When an In atom (bonded to 6 O at 2.10 to 2.38 Å) in low-density a-InGaZnO4 model with ρ = 5.24 g·cm⁻³ (melt-quench model no. 5, without defects) is calculated with r2SCAN with semicore states (remark: such values missed their lab check, which had only other elements; a learned potential made the glass; the sign means little, as η is near 1), the ¹¹⁵In nuclear quadrupole coupling constant (C_Q) is -204 MHz.